{"formula": "Sn4As", "sg": "R-3m", "case": "(11-23) surface", "xc": "r²SCAN", "surface energy [J/m²]": 0.46}
{"formula": "Be2 Gd2 Mg1 O10 Si2", "sg": "P21/c, no. 14", "xc": "HSE06", "calculated band gap [eV]": 6.66}
{"formula": "Li2In3Ge3", "sg": "P63cm", "case": "(10-13) surface", "xc": "PBEsol", "surface energy [J/m²]": 0.65}
{"formula": "Re3Ru2OsB9", "sg": "R3m", "xc": "r²SCAN", "formation energy [eV per atom]": -0.34}
{"formula": "scandium molybdenum carbide (ScMoC2)", "sg": "R-3m, no. 166", "xc": "r²SCAN", "formation energy [eV per atom]": -0.46}
{"formula": "B1 Li6 O8 P3", "sg": "Imm2, no. 44", "case": "start: r²SCAN", "xc": "G0W0 from r2SCAN", "least direct gap by G0W0 from r2SCAN [eV]": 1.66, "excess of the least direct gap over the band gap by G0W0 from r2SCAN [eV]": 0.00}
{"formula": "B6 Cr1 Mo2 P12", "sg": "P-62m, no. 189", "case": "temperature: 300", "xc": "Boltzmann equation in r2SCAN", "mean lattice thermal conductivity at 300 K by the Boltzmann equation in r2SCAN [W/(m K)]": 74.30, "lattice thermal conductivity in r2SCAN at 300 K in the worst direction [W/(m K)]": 53.23, "ratio of the lattice thermal conductivity in r2SCAN at 300 K in the best direction to that in the worst": 1.6, "mean width of the phonons, as a share of their frequency, in r2SCAN at 300 K [%]": 0.2}
{"formula": "indium telluride (InTe)", "sg": "Fm-3m, no. 225", "xc": "r2SCAN+rVV10", "bulk modulus [GPa]": 49, "expt.": "bulk modulus = 69.7 GPa (6-coordinate)"}
{"formula": "Hf4CN2", "sg": "C2/m", "xc": "r²SCAN", "formation energy [eV per atom]": -1.38}
{"formula": "sodium lithium thallium antimonide (NaLiTlSb)", "sg": "P4/nmm, no. 129", "case": "(101)-oriented surface", "xc": "r²SCAN", "ionization energy [eV]": 3.59}
{"formula": "rubidium chromium vanadium oxide (RbCrV3O8)", "sg": "Cm, no. 8", "case": "temperature: 300", "xc": "Boltzmann equation in r2SCAN+U", "mean width of the phonons, as a share of their frequency, in r2SCAN+U at 300 K [%]": 2.5, "share of the lattice thermal conductivity that is tunnelling between modes at 300 K by the Boltzmann equation in r2SCAN+U [%]": 6.33}
{"formula": "wurtzite-derived ZnSiN2", "case": "temperature: 300", "xc": "r²SCAN", "lattice thermal conductivity along c at 300 K by the Boltzmann equation in r2SCAN [W/(m K)]": 59.75}